Simulation summary

| crystal | space group | theory | band gap Eg neglecting spin-orbit coupling (r2SCAN) [eV] | experiment |
|---|---|---|---|---|
| SrYAgSe3 | C2/m | r²SCAN | 1.05 | - |
| Ca4OCl6 | P63mc | r²SCAN | 6.11 | - |
| Cs2HfMo3O12 | C2/c | r²SCAN | 4.22 | - |
| FrLiZnS2 | I-4m2 | r²SCAN | 2.91 | - |
| C18H34N4O6 | P-1 | r²SCAN | 3.73 | - |
| RbKCdBr4 | P21/m | r²SCAN | 3.78 | - |
| stannite-type Cu2HgSiTe4 | - | r²SCAN | 0.31 | - |
| CaAu2GeSe4 | I222 | r²SCAN | 1.16 | - |
| brüggenite (Ca(IO3)2·H2O) | - | r²SCAN | 4.15 | - |
| cubic Cs3Sb | Fm-3m | r²SCAN | 1.36 | band gap = 1.6 eV (DO3) |
| C8H14O10S2 | P2_1 | r²SCAN | 4.95 | - |
| CHN5O2 | P2_1 | r²SCAN | 3.49 | - |
| C16H10AgClN2O4 | Pc | r²SCAN | 2.09 | - |
| Ba2SrTeO6 | Fm-3m | r²SCAN | 4.30 | - |
| Sb2TeCl | R-3m | r²SCAN | 0.06 | - |
| Ba6Bi2Al12O27 | R3 | r²SCAN | 3.96 | - |